Compound & Space group & Case & Functional & Remark & Quadrupole coupling eQVzz/h of ³³S [MHz] & Net spin on the atom (in its Voronoi cell) [electrons] \\
\hline
BN & F-43m & S on N's site next to interstitial H, charge +1, spin 1/2, about Cs symmetry, nucleus: S with 4 B at 1.72 to 1.80 Å, part of the defect, 1.72 Å from the atom with the most spin & PBEsol on HSE06 geometries & this charge is never the stable one & -3.29 & 0.042 \\